Calculations on lithium tantalate (LiTaO3) (R3c, no. 161) (structure type LiNbO3, tensile axis ∥ [0001], other σij = 0) with r2SCAN (remark: past the first instability in r2SCAN) yield a distance between the Ta-O neighbours that the load stretches most (at 15% tensile strain) of 2.267 Å, a distance between the Ta-O neighbours that the load stretches most (at 17.5% tensile strain) of 2.317 Å, a distance between the Ta-O neighbours that the load stretches most (at 20% tensile strain) of 2.370 Å, a distance between the Ta-O neighbours that the load stretches most (at 22.5% tensile strain) of 2.424 Å, a distance between the Ta-O neighbours that the load stretches most (at 25% tensile strain) of 2.480 Å and a distance between the Ta-O neighbours that the load stretches most (at 27.5% tensile strain) of 2.540 Å.